Calculated properties

formula	symmetry	functional	B_0 [GPa]
In2PtYb	Cmcm	r2SCAN	85